[PBEsol] In5AlP2As4 [P4mm], +2% uniaxial strain along [110]: DOS within ~0.4 eV of EF = 0.461 states/eV per atom, energy difference ΔE with respect to the unstrained lattice = 3.196 meV per atom, longitudinal stress in uniaxial tension (+) or compression (−) = 2.466 GPa